Calculated properties

* La2Te2S (Pnma): the study of doping limits (r2SCAN+rVV10, against HSE06's band edges) p-type dopability limit above the valence band edge -0.41 eV, n-type Fermi-level pinning position below the conduction band edge -1.39 eV, higher of the two doping limits, each measured into the gap from its band edge -0.41 eV
* CuMg$_2$GaS$_4$ (Pmn2$_1$, no. 31): the study of doping limits (r2SCAN+rVV10, against HSE06's band edges) p-type dopability limit above the valence band edge 0.73 eV, n-type Fermi-level pinning position below the conduction band edge 0.96 eV
* C$_6$H$_4$N$_2$S$_4$ (P2$_1$/c, no. 14): the study of doping limits (r2SCAN+rVV10, against HSE06's band edges) p-type dopability limit above the valence band edge 0.39 eV
* Pr2(CN2)NBr (Cmmm): the study of doping limits (r2SCAN, against HSE06's band edges) p-type dopability limit above the valence band edge 0.56 eV
* NaCl-type SrO: the study of doping limits (r2SCAN, against HSE06's band edges) p-type dopability limit above the valence band edge 0.19 eV, n-type Fermi-level pinning position below the conduction band edge -0.35 eV
* MgO (Fm-3m): the study of doping limits (r2SCAN, against HSE06's band edges) p-type dopability limit above the valence band edge 0.11 eV, n-type Fermi-level pinning position below the conduction band edge 0.567 eV
* Ga$_5$As$_3$Te$_3$ (Pc, no. 7): the study of doping limits (r2SCAN, against HSE06's band edges) p-type dopability limit above the valence band edge -0.45 eV, n-type Fermi-level pinning position below the conduction band edge 0.02 eV, min(n-type doping limit below CBM, p-type doping limit above VBM) -0.45 eV
* SrGa$_2$B$_2$O$_7$ (Cmcm, no. 63): the study of doping limits (r2SCAN, against HSE06's band edges) p-type dopability limit above the valence band edge 1.45 eV
* SrBiO2(NO3) (Cm): the study of doping limits (r2SCAN, against HSE06's band edges) p-type dopability limit above the valence band edge 0.70 eV
* MoSI (F$\bar{4}$3m, no. 216): the study of doping limits (r2SCAN, against HSE06's band edges) p-type dopability limit above the valence band edge -0.47 eV, n-type Fermi-level pinning position below the conduction band edge -0.501 eV
* Zr5Ti7O24 (Pc): the study of doping limits (r2SCAN, against HSE06's band edges) p-type dopability limit above the valence band edge 1.73 eV
* KBiO$_2$ (C2/c, no. 15): the study of doping limits (r2SCAN, against HSE06's band edges) p-type dopability limit above the valence band edge 0.31 eV
* La$_3$YO$_6$ (R$\bar{3}$, no. 148): the study of doping limits (r2SCAN, against HSE06's band edges) p-type dopability limit above the valence band edge 0.79 eV
* CsSnIO6 (P312): the study of doping limits (r2SCAN+rVV10, against HSE06's band edges) p-type dopability limit above the valence band edge 0.89 eV
* Bi3AsTe3 (R3m): the study of doping limits (r2SCAN+rVV10, against HSE06's band edges) p-type dopability limit above the valence band edge -0.18 eV, n-type Fermi-level pinning position below the conduction band edge 0.50 eV
* Zn$_3$Sb$_2$O$_8$ (C2/c, no. 15): the study of doping limits (r2SCAN, against HSE06's band edges) p-type dopability limit above the valence band edge 1.76 eV, n-type Fermi-level pinning position below the conduction band edge -0.99 eV